DFT results

Q: What does r2SCAN meta-GGA give for an O atom (neighbours Ga at 2.06 Å (which has 4 O), In at 2.12 Å (6 O), In at 2.27 Å (5 O), In at 2.29 Å (7 O); 3.04 Å from the defect) at an O vacancy (charge +1; the missing O was bonded to 1 In and 2 Ga; nearest metals Ga at 1.7 Å, Ga at 1.8 Å, In at 2.5 Å, In at 3.5 Å and In at 3.8 Å) in amorphous InGaO_x (In/Ga = 1/1) (remark: not checked against measurements; a learned potential made the glass; this form is never the stable one in HSE06)?
A: The isotropic ¹⁷O hyperfine coupling is -43.6 MHz, the principal ¹⁷O hyperfine value (smallest in size) is -33.5 MHz, the principal ¹⁷O hyperfine value (middle in size) is -33.6 MHz and the principal ¹⁷O hyperfine value (largest in size) is -63.5 MHz.

Q: What does r2SCAN meta-GGA give for an O atom (neighbours In at 2.07 Å (which has 3 O), Zn at 2.09 Å (4 O), In at 2.12 Å (5 O), In at 2.23 Å (6 O); 3.03 Å from the defect) at an O vacancy (charge +1; the missing O was bonded to 2 In and 1 Zn; nearest metals In at 1.5 Å, In at 2.5 Å, Zn at 2.7 Å, Ga at 3.2 Å and In at 3.5 Å) in amorphous In-Ga-Zn oxide (In:Ga:Zn = 3:1:1) (remark: not checked against measurements; a learned potential made the glass; this form is never the stable one in HSE06)?
A: The isotropic ¹⁷O hyperfine coupling is -55.8 MHz, the principal ¹⁷O hyperfine value (smallest in size) is -41.3 MHz, the principal ¹⁷O hyperfine value (middle in size) is -41.6 MHz and the principal ¹⁷O hyperfine value (largest in size) is -84.4 MHz.

Q: What does LAK on r2SCAN geometries give for an O atom (neighbours Ga at 1.90 Å (which has 3 O), Ga at 1.91 Å (4 O), Ga at 1.92 Å (4 O); 3.18 Å from the defect) at an O vacancy holding one H (charge 0; as H on metal; the missing O was bonded to 3 Ga; nearest metals Ga at 1.7 Å, Ga at 1.8 Å, Ga at 2.4 Å, Ga at 3.4 Å and Ga at 3.7 Å) in amorphous Ga-Zn oxide (Ga:Zn = 5:1) (remark: not checked against measurements; a learned potential made the glass; this form is never the stable one in HSE06)?
A: The isotropic ¹⁷O hyperfine coupling is -50.9 MHz, the principal ¹⁷O hyperfine value (smallest in size) is -40.6 MHz, the principal ¹⁷O hyperfine value (middle in size) is -41.0 MHz and the principal ¹⁷O hyperfine value (largest in size) is -71.1 MHz.

Q: What does r2SCAN meta-GGA give for an O atom (neighbours Ga at 1.84 Å (which has 3 O), Ga at 1.85 Å (4 O), Ga at 1.95 Å (4 O); 2.67 Å from the defect) at an O vacancy (charge +1; the missing O was bonded to 2 In and 1 Ga; nearest metals In at 1.6 Å, Ga at 1.9 Å, Zn at 2.5 Å, In at 2.8 Å and Ga at 3.0 Å) in low-density non-crystalline InGaZnO4 (mass density 4.75 g/cm³) (remark: not checked against measurements; a learned potential made the glass; this form is never the stable one in HSE06)?
A: The isotropic ¹⁷O hyperfine coupling is -27.8 MHz, the principal ¹⁷O hyperfine value (smallest in size) is -17.1 MHz, the principal ¹⁷O hyperfine value (middle in size) is -17.5 MHz and the principal ¹⁷O hyperfine value (largest in size) is -48.8 MHz.

Q: What does HSE06 on r2SCAN geometries give for an O atom (neighbours Ga at 1.84 Å (which has 3 O), Ga at 1.85 Å (4 O), Zn at 1.99 Å (4 O), Zn at 2.47 Å (5 O); 2.96 Å from the defect) at an O vacancy (charge +1; the missing O was bonded to 2 Ga and 1 Zn; nearest metals Ga at 1.6 Å, Ga at 1.9 Å, Zn at 2.2 Å, Zn at 3.0 Å and Zn at 3.4 Å) in amorphous GaZnO_x (Ga/Zn = 1/5) (remark: not checked against measurements; a learned potential made the glass; the structure isn't a minimum in HSE06; this form is never the stable one in HSE06)?
A: The isotropic ¹⁷O hyperfine coupling is -27.3 MHz, the principal ¹⁷O hyperfine value (smallest in size) is -17.2 MHz, the principal ¹⁷O hyperfine value (middle in size) is -17.5 MHz and the principal ¹⁷O hyperfine value (largest in size) is -47.1 MHz.

Q: What does HSE06 on r2SCAN geometries give for an O atom (neighbours Ga at 1.86 Å (which has 4 O), Ga at 1.91 Å (4 O), Ga at 2.04 Å (4 O); 2.67 Å from the defect) at an O vacancy holding one H (charge 0; as H on metal; the missing O was bonded to 2 In and 1 Ga; nearest metals In at 1.8 Å, Ga at 1.9 Å, In at 2.4 Å, Ga at 3.2 Å and Ga at 3.3 Å) in amorphous InGaO_x (In/Ga = 1/2) (remark: not checked against measurements; a learned potential made the glass; it may ionize in a larger cell; this form is never the stable one in HSE06)?
A: The isotropic ¹⁷O hyperfine coupling is -52.3 MHz, the principal ¹⁷O hyperfine value (smallest in size) is -45.1 MHz, the principal ¹⁷O hyperfine value (middle in size) is -45.4 MHz and the principal ¹⁷O hyperfine value (largest in size) is -66.3 MHz.

Task: estimate the r2SCAN meta-GGA result for an O atom (neighbours Ga at 1.81 Å (which has 3 O), In at 2.07 Å (5 O), In at 2.17 Å (6 O); 2.75 Å from the defect) at an O vacancy (charge +1; the missing O was bonded to 2 Ga and 1 Zn; nearest metals Ga at 1.7 Å, Ga at 1.8 Å, Zn at 2.0 Å, Ga at 2.7 Å and Zn at 3.4 Å) in In-Ga-Zn oxide (amorphous, 1:3:2 metal atomic ratio) (remark: not checked against measurements; a learned potential made the glass; this form is never the stable one in HSE06).
Answer: isotropic ¹⁷O hyperfine coupling -30.0 MHz, principal ¹⁷O hyperfine value (smallest in size) -21.0 MHz, principal ¹⁷O hyperfine value (middle in size) -21.8 MHz and principal ¹⁷O hyperfine value (largest in size) -47.4 MHz

Q: What does r2SCAN meta-GGA give for an O atom (neighbours Ga at 1.87 Å (which has 4 O), Zn at 1.94 Å (4 O), In at 2.07 Å (3 O); 3.43 Å from the defect) at an O vacancy (charge +1; the missing O was bonded to 1 In, 1 Ga and 2 Zn; nearest metals In at 1.6 Å, Zn at 2.3 Å, Zn at 2.5 Å, Ga at 2.7 Å and Zn at 3.5 Å) in In-Ga-Zn oxide (amorphous, 1:1:2 metal atomic ratio) (remark: not checked against measurements; a learned potential made the glass; this form is never the stable one in HSE06)?
A: The isotropic ¹⁷O hyperfine coupling is -25.7 MHz, the principal ¹⁷O hyperfine value (smallest in size) is -13.3 MHz, the principal ¹⁷O hyperfine value (middle in size) is -13.5 MHz and the principal ¹⁷O hyperfine value (largest in size) is -50.2 MHz.

Task: estimate the LAK on r2SCAN geometries result for an O atom (neighbours Ga at 1.82 Å (which has 3 O), Ga at 2.10 Å (5 O), In at 2.30 Å (5 O), In at 2.35 Å (6 O); 3.01 Å from the defect) at an O vacancy (charge +1; the missing O was bonded to 1 In and 2 Ga; nearest metals Ga at 1.8 Å, In at 2.1 Å, Ga at 2.6 Å, Ga at 3.4 Å and Ga at 3.7 Å) in In-Ga-Zn oxide (amorphous, 2:3:1 metal atomic ratio) (remark: not checked against measurements; a learned potential made the glass; this form is never the stable one in HSE06).
Answer: isotropic ¹⁷O hyperfine coupling -41.6 MHz, principal ¹⁷O hyperfine value (smallest in size) -30.9 MHz, principal ¹⁷O hyperfine value (middle in size) -31.7 MHz and principal ¹⁷O hyperfine value (largest in size) -62.3 MHz

Task: estimate the LAK on r2SCAN geometries result for an O atom (neighbours Zn at 1.89 Å (which has 3 O), Zn at 2.01 Å (4 O), In at 2.11 Å (5 O), In at 2.27 Å (6 O); 2.7 Å from the defect) at an O vacancy (charge +1; the missing O was bonded to 2 In and 2 Zn; nearest metals Zn at 2.2 Å, In at 2.2 Å, In at 2.3 Å, Zn at 2.5 Å and Zn at 3.5 Å) in amorphous In-Ga-Zn oxide (In:Ga:Zn = 2:1:1) (remark: not checked against measurements; a learned potential made the glass; it may ionize in a larger cell; this form is never the stable one in HSE06).
Answer: isotropic ¹⁷O hyperfine coupling -58.1 MHz, principal ¹⁷O hyperfine value (smallest in size) -51.3 MHz, principal ¹⁷O hyperfine value (middle in size) -51.4 MHz and principal ¹⁷O hyperfine value (largest in size) -71.6 MHz

Q: What does HSE06 on r2SCAN geometries give for an O atom (neighbours Ga at 1.83 Å (which has 4 O), Ga at 1.86 Å (4 O), Zn at 2.06 Å (4 O); 2.62 Å from the defect) at interstitial H (charge 0; as H on metal; nearest metals Zn at 1.7 Å, Zn at 2.0 Å, Ga at 3.0 Å, Ga at 3.1 Å and Ga at 3.1 Å) in amorphous GaZnO_x (Ga/Zn = 1/1) (remark: a learned potential made the glass; this form is never the stable one in HSE06)?
A: The isotropic ¹⁷O hyperfine coupling is -30.3 MHz, the principal ¹⁷O hyperfine value (smallest in size) is -14.5 MHz, the principal ¹⁷O hyperfine value (middle in size) is -14.5 MHz and the principal ¹⁷O hyperfine value (largest in size) is -62.0 MHz.

Q: What does HSE06 on r2SCAN geometries give for an O atom (neighbours Ga at 1.86 Å (which has 5 O), Zn at 1.91 Å (4 O), Zn at 1.94 Å (4 O); 2.46 Å from the defect) at interstitial H (charge 0; as H on metal; nearest metals Zn at 1.8 Å, Zn at 1.8 Å, Zn at 2.0 Å, Zn at 2.6 Å and Ga at 2.8 Å) in amorphous GaZnO_x (Ga/Zn = 1/2) (remark: a learned potential made the glass; the structure isn't a minimum in HSE06; this form is never the stable one in HSE06)?
A: The isotropic ¹⁷O hyperfine coupling is -7.6 MHz, the principal ¹⁷O hyperfine value (smallest in size) is 6.9 MHz, the principal ¹⁷O hyperfine value (middle in size) is 7.0 MHz and the principal ¹⁷O hyperfine value (largest in size) is -36.7 MHz.